Calculated properties

r²SCAN+rVV10 gives a surface Hf atom (bonded to 3 O, 4 F and H; 2.2 Å below the adsorbate-free surface's top heavy atom) beside intact adsorbed SiHMe3 on fluorinated monoclinic HfO₂(-111) surface (18.3 F/nm²) (coverage 0.76 per nm²) (remark: the surface is metastable, as it has a lower form; a bond of the surface opens) a shortest Hf–O bond length of 1.96 Å, a longest Hf–O bond length of 2.26 Å, a shortest Hf–F bond length of 2.03 Å, a longest Hf–F bond length of 2.38 Å and a Hf-H bond distance of 2.14 Å.
r²SCAN+rVV10 gives XeF₂ on alpha-cristobalite SiO₂(101) bearing 4.9 surface F per nm² (coverage 0.61 per nm², intact) a d_min(F_ads···Si_surf), nonbonded of 3.13 Å and a maximum change in Xe–F bond length upon adsorption of 0.025 Å.